Simulation summary

With scalar-relativistic r2SCAN, we obtain for a free pair of neutral nitrogen and technetium atoms (lowest-energy state found, ratio of the interatomic potential to the unscreened nuclear repulsion) (remark: not checked against measurements; r2SCAN's free Tc atom has a configuration that isn't the lowest in CCSD(T)) a screening function Φ(R = 1.3 Å) of -0.000278 and a screening function Φ(R = 1.4 Å) of -0.00118.
Calculations on a free pair of neutral tantalum and bismuth atoms (lowest-energy state found, ratio of the interatomic potential to the unscreened nuclear repulsion) with scalar-relativistic r2SCAN (remark: not checked against measurements) yield a screening function Φ(R = 1 Å) of 0.00405 and a screening function Φ(R = 1.1 Å) of 0.00288.
With scalar-relativistic r2SCAN, we obtain for a free pair of neutral bromine and hafnium atoms (lowest-energy state found, ratio of the interatomic potential to the unscreened nuclear repulsion) (remark: not checked against measurements) a screening function Φ(R = 0.35 Å) of 0.0833, a screening function Φ(R = 0.4 Å) of 0.0647, a screening function Φ(R = 0.45 Å) of 0.0513, a screening function Φ(R = 0.5 Å) of 0.0410, a screening function Φ(R = 0.6 Å) of 0.0258 and a screening function Φ(R = 0.7 Å) of 0.0167.
Calculations on a free pair of neutral phosphorus and potassium atoms (lowest-energy state found, ratio of the interatomic potential to the unscreened nuclear repulsion) with scalar-relativistic r2SCAN (remark: not checked against measurements) yield a screening function Φ(R = 0.45 Å) of 0.101, a screening function Φ(R = 0.5 Å) of 0.0842, a screening function Φ(R = 0.6 Å) of 0.0612, a screening function Φ(R = 0.7 Å) of 0.0470, a screening function Φ(R = 0.8 Å) of 0.0367 and a screening function Φ(R = 0.9 Å) of 0.0280.
Calculations on a free pair of neutral boron and nickel atoms (lowest-energy state found, ratio of the interatomic potential to the unscreened nuclear repulsion) with scalar-relativistic r2SCAN (remark: not checked against measurements) yield a screening function Φ(R = 0.1 Å) of 0.493, a screening function Φ(R = 0.125 Å) of 0.429, a screening function Φ(R = 0.15 Å) of 0.375, a screening function Φ(R = 0.2 Å) of 0.285, a screening function Φ(R = 0.25 Å) of 0.219 and a screening function Φ(R = 0.3 Å) of 0.171.
Calculations on a free pair of neutral chromium and mercury atoms (lowest-energy state found, ratio of the interatomic potential to the unscreened nuclear repulsion) with scalar-relativistic r2SCAN (remark: not checked against measurements) yield a screening function Φ(R = 0.7 Å) of 0.0191, a screening function Φ(R = 0.8 Å) of 0.0128, a screening function Φ(R = 0.9 Å) of 0.00882, a screening function Φ(R = 1 Å) of 0.00621, a screening function Φ(R = 1.1 Å) of 0.00446 and a screening function Φ(R = 1.2 Å) of 0.00326.
With scalar-relativistic r2SCAN, we obtain for a free pair of neutral lithium and technetium atoms (lowest-energy state found, ratio of the interatomic potential to the unscreened nuclear repulsion) (remark: not checked against measurements; r2SCAN's free Tc atom has a configuration that isn't the lowest in CCSD(T)) a screening function Φ(R = 0.6 Å) of 0.0550, a screening function Φ(R = 0.7 Å) of 0.0387, a screening function Φ(R = 0.8 Å) of 0.0274, a screening function Φ(R = 0.9 Å) of 0.0192, a screening function Φ(R = 1 Å) of 0.0132 and a screening function Φ(R = 1.1 Å) of 0.00911.
Calculations on a free pair of neutral calcium and silver atoms (lowest-energy state found, ratio of the interatomic potential to the unscreened nuclear repulsion) with scalar-relativistic r2SCAN (remark: not checked against measurements) yield a screening function Φ(R = 0.6 Å) of 0.0424, a screening function Φ(R = 0.7 Å) of 0.0285, a screening function Φ(R = 0.8 Å) of 0.0191, a screening function Φ(R = 0.9 Å) of 0.0131, a screening function Φ(R = 1 Å) of 0.00927 and a screening function Φ(R = 1.1 Å) of 0.00662.